{"formula": "AgCrO2F2", "sg": "P21/m, #11", "xc": "r2SCAN+U", "elastic stiffness C46 [GPa]": 7.2}
{"formula": "pyrite-type GeN2", "sg": "Pa-3", "xc": "r2SCAN", "elastic stiffness C11 [GPa]": 554, "elastic stiffness C12 [GPa]": 134, "elastic stiffness C44 [GPa]": 280}
{"formula": "Ti5ZnGa4", "sg": "P4/mmm", "xc": "r2SCAN", "elastic stiffness C11 [GPa]": 223, "elastic stiffness C12 [GPa]": 59.3, "elastic stiffness C13 [GPa]": 92.2, "elastic stiffness C33 [GPa]": 185, "elastic stiffness C44 [GPa]": 114, "elastic stiffness C66 [GPa]": 51.7}
{"formula": "Zr4RhSi", "sg": "I422, #97", "xc": "r2SCAN", "elastic stiffness C11 [GPa]": 200, "elastic stiffness C12 [GPa]": 102, "elastic stiffness C13 [GPa]": 109, "elastic stiffness C33 [GPa]": 159, "elastic stiffness C44 [GPa]": 45.6, "elastic stiffness C66 [GPa]": 21.9}